DFT results

| Compound | Space group | Functional | Net moment [μB/atom] |
|---|---|---|---|
| Ag2SbAsO6 | Imma | r2SCAN | 0.00 |